DFT results

Crystal; Case; Method; Remark; Isotropic ¹⁷⁷Hf hyperfine coupling a [MHz]; Axial ¹⁷⁷Hf hyperfine coupling b (A∥ = a + 2b) [MHz]
monoclinic hafnia; (Nb_{Hf} + F_{O}) complex, charge -1, spin 1/2, on the O site with 3 Hf at a mean 2.08 Å, about C1 symmetry, nucleus: Hf with 7 O at 2.08 to 2.25 Å, 3.21 Å from the atom with the most spin; PBEsol on HSE06 geometries; "hardly checked against measurements for such a metal; this charge is never the stable one; the isotropic part lacks core polarization"; 3.45; -0.96